First-principles data

According to PBE, Al12SbP3As8 in Cm has a hole eff. mass (directional harmonic avg.) of 0.264 m₀ and an E$_{mix}$ (ref. Al$_{3}$PAs$_{2}$ and Al$_{3}$SbAs$_{2}$, both Imm2) of 6.517 meV/atom.